DFT results

With rev-vdW-DF2, we obtain for N2H4 adsorbed on Ru(0001) precovered with 6.9 Cl per nm² (1.02 nm² cell) (remark: this method missed its lab check on clean surfaces) a surface binding energy of the adsorbate, E$_{b}$ (negative if bound) of -1.74 eV and an adsorption energy relative to that on the clean surface (positive = destabilized) of 0.00 eV.

Calculations on PCl$_{3}$ on clean Co(0001) (adsorbed as the whole molecule, 1.19 per square nanometre) with r²SCAN+rVV10 (remark: this method missed its lab check; at best metastable, as a reacted form is lower in r2SCAN+rVV10) yield an adsorption energy, negative when adsorption is favourable of -1.83 eV.

Calculations on H$_{2}$S on 1 ML H-capped Ge(111) (one H atop each top Ge) (adsorbed as the whole molecule, 0.80 per square nanometre) with HSE06-D3//r²SCAN+rVV10 (remark: not checked against measurements) yield an adsorption energy, negative when adsorption is favourable of -0.19 eV.

Calculations on cyclo[C(CH2CH3)(SiI3)CHCHCHCH] adsorbed on Si-terminated IrSi(011) (axes b < a < c) with r²SCAN+rVV10//rev-vdW-DF2 (remark: the same calculation in rev-vdW-DF2 missed its lab check) yield a surface binding energy of the adsorbate, E$_{b}$ (negative if bound) of -2.27 eV and an E$_{f}$ (vs. CH$_{4}$(g), SiH$_{4}$(g), HI(g), H$_{2}$(g)) of 3.60 eV.

With ωB97M-V//r²SCAN+rVV10, we obtain for adsorbed SiCl$_{4}$ on β-Si$_{3}$N$_{4}$(0001) with surface densities of 6.0 nm⁻² OH and 6.0 nm⁻² NH (adsorbed as the whole molecule, 0.67 per square nanometre) (remark: not checked against measurements; the surface is metastable, as it has a lower form) an adsorption energy, negative when adsorption is favourable of -0.45 eV.

Calculations on SiI$_{2}$* on mixed Ru/Si-terminated RuSi(110) (CsCl structure) with r²SCAN+rVV10//rev-vdW-DF2 (remark: the same calculation in rev-vdW-DF2 missed its lab check; some starts fell apart, so it may be short-lived) yield a surface binding energy of the adsorbate, E$_{b}$ (negative if bound) of -2.92 eV and a formation energy taking HI(g), SiH$_{4}$(g) and H$_{2}$(g) as reference states of -2.74 eV.

With vdW-DF2, we obtain for N(ads) on bare RuAl(110), atomic adsorption (at an adsorbate coverage of 1.00 per square nanometre) (remark: the same calculation in r2SCAN+rVV10 missed its lab check) an adsorption energy, negative when adsorption is favourable of -5.60 eV and an E$_{ad}$ referenced to 0.5 N$_{2}$ of -0.48 eV.

With r²SCAN+rVV10//rev-vdW-DF2, we obtain for the amidinate species AlH$_{2}$(Me-amd) adsorbed on a (111)-oriented rhodium surface (Me-amd: N,N'-dimethylacetamidinate) (remark: the same calculation in rev-vdW-DF2 missed its lab check; a bond is so stretched that an adsorbate may be little more than its pieces; some starts fell apart, so it may be short-lived; the slab's lower magnetic state isn't used) a surface binding energy of the adsorbate, E$_{b}$ (negative if bound) of -4.17 eV and an E$_{f}$ (vs. Al(s), CH$_{4}$(g), NH$_{3}$(g), H$_{2}$(g)) of 0.59 eV.

With RPBE-D3//r²SCAN+rVV10, we obtain for PH$_{3}$ adsorbed at a hydroxylated wurtzite ZnO(0001) surface bearing 5.6 OH in bridging sites per nm² (adsorbed as the whole molecule, 0.92 per square nanometre) (remark: not checked against measurements; the slab has an unscreened polarization field; a bond of the surface opens) an adsorption energy, negative when adsorption is favourable of -0.52 eV.

Calculations on dimethylaluminium chloride adsorbed on adsorbate-free Re(0001) (adsorbed as the whole molecule, 0.95 per square nanometre) with rev-vdW-DF2 (remark: the same calculation in r2SCAN+rVV10 missed its lab check; counts from the monomer, though the vapour can be largely dimers; at best metastable, as a reacted form is lower in r2SCAN+rVV10) yield an adsorption energy, negative when adsorption is favourable of -1.90 eV.

Calculations on CH$_{2}$CCH$_{2}$* on Mo(111) with RPBE//rev-vdW-DF2 (remark: the same calculation in rev-vdW-DF2 missed its lab check) yield a surface binding energy of the adsorbate, E$_{b}$ (negative if bound) of -1.70 eV and a formation energy referenced to gas-phase CH$_{4}$ and H$_{2}$ of 3.14 eV.

Calculations on AlH$_{2}$I adsorbed on the Al-terminated (110) surface of γ-TiAl with r²SCAN+rVV10//rev-vdW-DF2 (remark: the same calculation in rev-vdW-DF2 missed its lab check; a bond is so stretched that an adsorbate may be little more than its pieces; the slab's lower magnetic state isn't used) yield a surface binding energy of the adsorbate, E$_{b}$ (negative if bound) of -2.50 eV and a formation energy E$_{f}$ with respect to solid aluminum and gaseous HI and H$_{2}$ of -2.49 eV.

With r²SCAN+rVV10, we obtain for MeOH adsorbed on hydroxylated bixbyite In2O3(111), with 3.4 bridging OH per nm² (adsorbed as the whole molecule, 0.56 per square nanometre) (remark: not checked against measurements) an adsorption energy, negative when adsorption is favourable of -1.21 eV.

With rev-vdW-DF2, we obtain for TiCl$_{3}$ adsorbate on Al$_{3}$Ti(110), Al-terminated (remark: this method missed its lab check) a surface binding energy of the adsorbate, E$_{b}$ (negative if bound) of -2.64 eV and a formation energy E$_{f}$ with respect to solid titanium and gaseous HCl and H$_{2}$ of -5.31 eV.

Calculations on SiCl2 adsorbed on Si0.5Ge0.5(100)-(2×1), with one H on each dimer atom (coverage 0.82 per nm², intact) with RPBE-D3//r²SCAN+rVV10 (remark: not checked against measurements; one random arrangement of the alloy; at best metastable, as a reacted form is lower in r2SCAN+rVV10) yield an adsorption energy, negative when adsorption is favourable of -0.63 eV.

With ωB97M-V//r²SCAN+rVV10, we obtain for HCl adsorbed on the α-quartz SiO$_{2}$(0001) surface bearing 9.7 F atoms per nm² (adsorbed as the whole molecule, 0.70 per square nanometre) (remark: not checked against measurements) an adsorption energy, negative when adsorption is favourable of -0.20 eV.

With RPBE//rev-vdW-DF2, we obtain for N$_{2}$ adsorbate on NiSi$_{2}$(111), Si-terminated (remark: the same calculation in rev-vdW-DF2 missed its lab check) a surface binding energy of the adsorbate, E$_{b}$ (negative if bound) of 0.04 eV and a formation energy referenced to gas-phase NH$_{3}$ and H$_{2}$ of 1.65 eV.

Calculations on SiH$_{2}$Cl$_{2}$ precursor or reactant on a fluorinated α-Al$_{2}$O$_{3}$(0001) surface with 15.3 bridging fluorine atoms per nm² (adsorbed as the whole molecule, 0.73 per square nanometre) with RPBE-D3//r²SCAN+rVV10 (remark: not checked against measurements) yield an adsorption energy, negative when adsorption is favourable of -0.28 eV.

With r²SCAN+rVV10, we obtain for TiCl$_{4}$ on C(100)-(2×1):H with one H per dimer carbon (adsorbed as the whole molecule, 0.99 per square nanometre) (remark: not checked against measurements; the gap nearly closes, so it's sensitive to the cell and method) an adsorption energy, negative when adsorption is favourable of -0.38 eV.

Calculations on Ru(EtCp)2 adsorbed on a free monolayer of h-BN (adsorbed as the whole molecule, 0.74 per square nanometre) with rev-vdW-DF2//r²SCAN+rVV10 (remark: not checked against measurements) yield an adsorption energy, negative when adsorption is favourable of -0.67 eV.

Calculations on HCN* on Ni(111) with optB88-vdW//rev-vdW-DF2 (remark: the same calculation in rev-vdW-DF2 missed its lab check) yield a surface binding energy of the adsorbate, E$_{b}$ (negative if bound) of -1.55 eV and a formation energy taking CH$_{4}$(g), NH$_{3}$(g) and H$_{2}$(g) as reference states of 1.55 eV.

With HSE06-D3//r²SCAN+rVV10, we obtain for CoCp2 adsorbed on hydroxylated hexagonal La2O3(0001), with 10.0 OH per nm² (adsorbed as the whole molecule, 0.83 per square nanometre) (remark: not checked against measurements; one of several forms of this termination; the surface is metastable, as it has a lower form) an adsorption energy, negative when adsorption is favourable of -0.94 eV.

Calculations on SiMeCl3 adsorbed on hydroxylated anatase TiO2(001), with 4.7 terminal OH per nm² (adsorbed as the whole molecule, 0.78 per square nanometre) with RPBE-D3//r²SCAN+rVV10 (remark: not checked against measurements; the real surface's reconstruction is left out) yield an adsorption energy, negative when adsorption is favourable of -0.28 eV.

Calculations on WF$_{6}$ on clean monoclinic HfO$_{2}$(001) (adsorbed as the whole molecule, 0.95 per square nanometre) with ωB97M-V//r²SCAN+rVV10 (remark: not checked against measurements; the surface is metastable, as it has a lower form; at best metastable, as a reacted form is lower in r2SCAN+rVV10; a bond of the surface opens) yield an adsorption energy, negative when adsorption is favourable of -3.79 eV.

Calculations on MoO$_{2}$Cl$_{2}$ adsorbed at the bare (110) facet of InP (adsorbed as the whole molecule, 0.68 per square nanometre) with r²SCAN+rVV10 (remark: this method missed its lab check) yield an adsorption energy, negative when adsorption is favourable of -1.60 eV.

Calculations on H$_{2}$S adsorbate on 4H-SiC(0001) with a complete Si–H termination layer (adsorbed as the whole molecule, 1.02 per square nanometre) with CCSD(T)-corrected RPA+rSE//r²SCAN+rVV10 (remark: not checked against measurements) yield an adsorption energy, negative when adsorption is favourable of -0.11 eV.

With RPBE, we obtain for atomic N/Ti(0001), clean surface (at an adsorbate coverage of 0.84 per square nanometre) (remark: the same calculation in r2SCAN+rVV10 missed its lab check; the slab's magnetism is unchecked) an adsorption energy, negative when adsorption is favourable of -7.64 eV and an E$_{ad}$ referenced to 0.5 N$_{2}$ of -2.58 eV.

Calculations on the OH/β-Ga$_{2}$O$_{3}$(010) adsorption system, bare surface (adsorbed as the whole molecule, 0.73 per square nanometre) with r²SCAN+rVV10 (remark: not checked against measurements; the gap nearly closes, so it's sensitive to the cell and method; the surface is metastable, as it has a lower form) yield an adsorption energy, negative when adsorption is favourable of -3.30 eV.

Calculations on acetic acid adsorbed on bare monoclinic WO3(001) (adsorbed as the whole molecule, 0.92 per square nanometre) with ωB97M-V//r²SCAN+rVV10 yield an adsorption energy, negative when adsorption is favourable of -1.40 eV.

Calculations on Ti(NMe2)4 adsorbed on hydroxylated bixbyite Y2O3(111), with 3.1 bridging OH per nm² (coverage 0.52 per nm², intact) with HSE06-D3//r²SCAN+rVV10 (remark: not checked against measurements) yield an adsorption energy, negative when adsorption is favourable of -2.01 eV.

Calculations on C$_{2}$H$_{2}$ adsorbate on NbSi$_{2}$(10-12), Si-terminated with r²SCAN+rVV10//rev-vdW-DF2 (remark: the same calculation in rev-vdW-DF2 missed its lab check) yield a surface binding energy of the adsorbate, E$_{b}$ (negative if bound) of -2.96 eV and a formation energy referenced to gas-phase CH$_{4}$ and H$_{2}$ of 1.95 eV.

Calculations on WOCl4 adsorbed on bare NiSi(010), in the setting Pnma, whose b is the shortest axis (coverage 0.89 per nm², intact) with r²SCAN+rVV10 (remark: not checked against measurements; the thin slab distorts; the surface is metastable, as it has a lower form; at best metastable, as a reacted form is lower in r2SCAN+rVV10) yield an adsorption energy, negative when adsorption is favourable of -3.49 eV.